Simulation summary

Lu2MgO4 (I4/mmm) was studied in r²SCAN+rVV10 (remark: doubtful), where its hole mass (harmonic mean over directions) equals 1.357 m_e.
Sn7Si5 (Cm) was studied in AM05, where its formation energy equals 0.13 eV per atom.
ZnPbSeTe (P3m1) was studied in r2SCAN, where its volume equals 32.8 Å³ per atom.
Within LDA, TiWO4 (I-4m2) (+3% (001) biaxial strain) is found to have a volume of 11.0 Å³ per atom.
MgZnO2 (R-3m) was studied in PW91, where its formation energy equals -2.16 eV per atom.
copper(II) selenide (P4/nmm) (+0.8% (001) biaxial strain) was studied in PBE+D3(BJ), where its density of states within about 0.2 eV of the Fermi level equals 0.693 states/eV per atom, its energy relative to the unstrained cell equals 0.455 meV/atom and its mean in-plane stress, positive in tension equals 0.728 GPa.
Within PET-OMat-S (machine-learned potential), Zn4CdAu2Fe (R-3m) is found to have an elastic constant C11 of 148.4 GPa, an elastic constant C12 of 85.05 GPa, an elastic constant C13 of 66.81 GPa, an elastic constant C33 of 114.1 GPa and an elastic constant C44 of 9.92 GPa.
Within PBEsol, Zn3Hg2S4Se (R3m) is found to have a hole mass (harmonic mean over directions) of 0.173 m_e.